We ran mBEEF on YZrN2 [R-3m] (remark: doubtful: it includes the strain energy of another functional's geometry) and found that its E_form is -1.91 eV per atom.

We ran MACE-MPA-0 (machine-learned potential) on ordered ZrNbTa2Si1.5Ge0.5 [I4mm] and found that its E_form is -0.56 eV per atom.

When BaSrSi3 [Amm2] is calculated with GAM (remark: doubtful: it includes the strain energy of another functional's geometry), the E_form is -0.07 eV per atom.

When Ru2Ir2Co [R3m] is calculated with SOGGA (remark: doubtful: it includes the strain energy of another functional's geometry), the E_form is 0.06 eV per atom.

We ran hybrid DFT (HSE06) on Co7Ge3Si [P3m1] (remark: doubtful) and found that its E_form is -0.14 eV per atom.

When a sheet of Hf2PtS3Se3 [Cm] (1 layer) is calculated with rVV10, the E_form is -0.97 eV per atom.

We ran PET-OMAD-S+D3(BJ) (machine-learned potential) on Ge3C5 [Cm] and found that its E_form is 0.67 eV per atom.

We ran DFT (r2SCAN) on Ta3SiGe5 [C2] and found that its E_form is -0.23 eV per atom.

When Ni5SiSe2 [I4/mmm] is calculated with HSE06+D3(BJ) (remark: doubtful: it includes the strain energy of another functional's geometry), the E_form is -0.43 eV per atom.

When La3Y2Bi4Sb [Imm2] is calculated with DFT (r2SCAN), the E_form is -1.28 eV per atom.

When Sc2Hf2Zr [R-3m] is calculated with DFT (r2SCAN), the E_form is 0.07 eV per atom.

When Pd4AuCu [P4/mmm] is calculated with hybrid DFT (HSE06) (remark: doubtful: it includes the strain energy of another functional's geometry), the E_form is -0.11 eV per atom.

When Sc2SbTe [P4/mmm] is calculated with DFT (PBEsol), the E_form is -1.11 eV per atom.

We ran mBEEF on V3MoGe8 [Immm] (remark: doubtful: it includes the strain energy of another functional's geometry) and found that its E_form is -0.18 eV per atom.

We ran DFT (r2SCAN) on Ba2Ti2PN3 [Imma] and found that its E_form is -1.39 eV per atom.

When tetragonal gadolinium molybdate is calculated with hybrid DFT (HSE06), the E_form is -2.54 eV per atom.